Simulation summary

orthorhombic ScHfB₄(112) (space group Immm, no. 71); GGA-PBEsol; vacuum work function 4.11 eV
hexagonal PmNi₃Ge₂ (space group P6/mmm, no. 191); r²SCAN; density ρ 8.51 g/cm³; decomposition energy ΔEd (compound minus competing phases) 97 meV/atom; electronic DOS g(EF) 0.59 per eV per atom
pyrochlore Lu₂Ti₂O₇(111) (space group Fd3̄m, no. 227); r²SCAN (remark: may be polar); surface formation energy 1.54 J m⁻²
Cs2ZrTe3 (space group P21/c); r²SCAN; density ρ 4.78 g/cm³; decomposition energy ΔEd (compound minus competing phases) 12 meV/atom; atomisation energy per atom 3.58 eV atom⁻¹
Sc3In3Te4I4 (space group R3m), (0001) surface; r²SCAN+rVV10; surface formation energy 0.20 J m⁻²
rhombohedral Hf₂ZrB₂C₂ (space group R3m, no. 160), spin-orbit: if heavy; the bands' velocities (r²SCAN, with PBEsol's spin-orbit correction); Drude plasma energy at the r2SCAN level, with any correction for the spin-orbit interaction 3.99 eV
rhombohedral Cs₂Rb₂Se (space group R3̄m, no. 166); r²SCAN; K0 5 GPa
Lu3O4F (space group C2/c); r²SCAN; cell volume per atom 13.8 Å^3/atom